According to r2SCAN+rVV10, a slab model of the monoclinic ZrO$_2$ (010) surface (P21/c, free-standing, 6 cation layers) (H$_2$O coverage of 2 per 27 Å² on each side) (remark: not checked against measurements; sensitive to the arrangement of H) has an interlayer spacing between cation layers 1 and 2 (numbered from the surface with the higher vacuum level) of 2.625 Å, an interlayer spacing between cation layers 2 and 3 (numbered from the surface with the higher vacuum level) of 2.621 Å, an interlayer spacing between cation layers 3 and 4 (numbered from the surface with the higher vacuum level) of 2.618 Å, an interlayer spacing between cation layers 4 and 5 (numbered from the surface with the higher vacuum level) of 2.619 Å and an interlayer spacing between cation layers 5 and 6 (numbered from the surface with the higher vacuum level) of 2.634 Å.
At the r2SCAN+rVV10 level, a free-standing (110) film of 6 cation layers cut from tetragonal (P42/nmc) Hf0.5Zr0.5O2 (indexed on a 3.6 × 3.6 × 5.2 Å cell, Hf and Zr in alternate planes, at -1.5% biaxial strain, bare) (remark: not checked against measurements; it may have no barrier to the lower form; only metastable) shows a cation-plane spacing d(1–2), numbered from the outermost plane, mean of top and bottom of 2.616 Å, a cation-plane spacing d(2–3), numbered from the outermost plane, mean of top and bottom of 2.572 Å and a cation-plane spacing d(3–4), numbered from the outermost plane, mean of top and bottom of 2.561 Å.
According to r2SCAN+rVV10, a free-standing (101) film of 8 cation layers cut from polar orthorhombic (Pca21) HfO2 (polar axis c, at -3% biaxial strain, bare, faces named by its polarization as cut) (remark: not checked against measurements; the film left that phase as it relaxed, and what it became depends on the search) has an interlayer spacing between cation layers 1 and 2 (numbered from the positively polarized surface) of 1.850 Å, an interlayer spacing between cation layers 2 and 3 (numbered from the positively polarized surface) of 2.013 Å, an interlayer spacing between cation layers 3 and 4 (numbered from the positively polarized surface) of 2.020 Å, an interlayer spacing between cation layers 4 and 5 (numbered from the positively polarized surface) of 1.975 Å, an interlayer spacing between cation layers 5 and 6 (numbered from the positively polarized surface) of 2.020 Å and an interlayer spacing between cation layers 6 and 7 (numbered from the positively polarized surface) of 2.014 Å.
According to r2SCAN+rVV10, an unsupported (100) thin film of I41/amd anatase TiO$_2$ with a thickness of 8 metal-atom layers (both faces substituted, each with 4 × (NH instead of O) per 72 Å², 2×1 cell) (remark: not checked against measurements) has a cation-plane spacing d(1–2), numbered from the outermost plane, mean of top and bottom of 1.704 Å, a cation-plane spacing d(2–3), numbered from the outermost plane, mean of top and bottom of 1.998 Å, a cation-plane spacing d(3–4), numbered from the outermost plane, mean of top and bottom of 1.820 Å and a cation-plane spacing d(4–5), numbered from the outermost plane, mean of top and bottom of 1.956 Å.
According to r2SCAN+rVV10, a free-standing β-Ga$_2$O$_3$ (001) slab (C2/m phase) with 5 cation layers (orientation given in the axes of a 12.2 × 3.0 × 5.8 Å cell, both faces clean) (remark: not checked against measurements) has an interlayer spacing between cation layers 1 and 2 (numbered from the surface with the higher vacuum level) of 2.945 Å, an interlayer spacing between cation layers 2 and 3 (numbered from the surface with the higher vacuum level) of 2.677 Å, an interlayer spacing between cation layers 3 and 4 (numbered from the surface with the higher vacuum level) of 2.888 Å and an interlayer spacing between cation layers 4 and 5 (numbered from the surface with the higher vacuum level) of 2.996 Å.
According to r2SCAN+rVV10, an unsupported 12-cation-layer slab model of the (0001) surface of α-Al$_2$O$_3$ (corundum, R$\bar{3}$c) (orientation given in the axes of a 4.8 × 4.8 × 13.0 Å cell, both faces clean) (remark: not checked against measurements) has a cation-plane spacing d(1–2), numbered from the outermost plane, mean of top and bottom of 1.718 Å, a cation-plane spacing d(2–3), numbered from the outermost plane, mean of top and bottom of 2.230 Å, a cation-plane spacing d(3–4), numbered from the outermost plane, mean of top and bottom of 2.175 Å, a cation-plane spacing d(4–5), numbered from the outermost plane, mean of top and bottom of 2.157 Å, a cation-plane spacing d(5–6), numbered from the outermost plane, mean of top and bottom of 2.162 Å and a cation-plane spacing d(6–7), numbered from the outermost plane, mean of top and bottom of 2.162 Å.